Computed values

When an isolated sheet of thallium rhenium bromide (Tl₂ReBr₆) in C2/m (2 layers) is calculated with SCAN (remark: not the ground state), the electron effective mass m* is 0.85 mₑ.
When Cu2Ge3O8 in C2/m is calculated with r²SCAN (remark: not the ground state), the electron effective mass m* is 3.82 mₑ.
When ordered ZnSe₀.₅Te₀.₅ in I-42m is calculated with PBEsol, the electron effective mass m* is 0.08 mₑ.
When cesium magnesium indium arsenide (CsMgInAs₂) in C2/m is calculated with MS0, the electron effective mass m* is 0.17 mₑ.
We ran r2SCAN+rVV10 on ordered ZnS₀.₄Se₀.₂Te₀.₄ in I-4m2 and found that its electron effective mass m* is 0.15 mₑ.
We ran r²SCAN on La4Se3SO4 in Cm (remark: doubtful) and found that its electron effective mass m* is 0.46 mₑ.
When an isolated sheet of SbSeCl in C2/m (2 layers) is calculated with r2SCAN+D3(BJ)-ATM (remark: doubtful), the electron effective mass m* is 0.28 mₑ.
We ran PBEsol+D3(BJ) on an isolated sheet of Sb₂SSeI₂ in Pm (2 layers) and found that its electron effective mass m* is 0.26 mₑ.
When zirconium manganese iridium germanide (ZrMnIrGe) in F-43m is calculated with HSE06 (remark: doubtful), the electron effective mass m* is 0.96 mₑ.
When francium sodium indium fluoride (Fr₂NaInF₆) in Fm-3m is calculated with HSE06, the electron effective mass m* is 0.45 mₑ.
When an isolated sheet of ScSbSeTe₂ in C2/m (2 layers) is calculated with rVV10, the electron effective mass m* is 0.49 mₑ.
When AcScTeO₆ in P312 is calculated with HISS, the electron effective mass m* is 0.51 mₑ.
When SiSe in Cmc21 is calculated with HISS, the electron effective mass m* is 0.37 mₑ.
We ran r²SCAN on ordered Cs₀.₅Rb₀.₅KPtTe₂ in C2 (remark: doubtful) and found that its electron effective mass m* is 0.47 mₑ.
When lithium copper tantalum selenide (LiCu₂TaSe₄) in P-42m is calculated with r²SCAN, the electron effective mass m* is 0.97 mₑ.
We ran N12 on MgAgInSe3 in Cm and found that its electron effective mass m* is 0.09 mₑ.